r2SCAN+rVV10 gives Cr15Sb (Cm) (middle pair) (remark: doubtful: it includes the strain energy of another functional's geometry) an interaction energy of the pair (negative for attraction) of -0.209 eV. DFT-LDA gives a tetragonal TiPd2Zn3(110) slab (P4mm) (slab thickness = 9.0 Å) a magnetic moment of 0.00 μB/atom. DFT (PBEsol) predicts that W substituting for Zn in zinc-blende ZnS (F-43m) (1 in 16) has a substitution energy of 4.64 eV. DFT-LDA predicts that the (11-20) surface of B2PSb (R3m) (10.4 Å film) has a work function of 4.93 eV. DFT (PBEsol) predicts that a (001)-oriented slab of Fe5Ni6Ge (~10 Å thick, indexed on the ordered crystal's axes, outermost Fe replaced by Mn) has a magnetic moment of 1.52 μB/atom. r2SCAN meta-GGA predicts that Sn substituting for As (next to 4 Ga) in In3Ga5As8 (Fmm2) (1 in 16) has a lattice constant a of 8.278 Å, a lattice constant b of 8.229 Å, a lattice constant c of 23.68 Å, a mean distance from the doped site to its 4 nearest neighbours of 2.605 Å and a change in volume per atom of 1.595 %. HSE06 hybrid DFT predicts that orthorhombic RuCo2Rh3Al6 (Pmm2) has a density of states within about 0.4 eV of the Fermi level of 0.135 states/eV per atom. r2SCAN+SOC predicts that the (100) surface of BaCu2Si (Pmmn) (12.5 Å film) has a work function of 2.83 eV.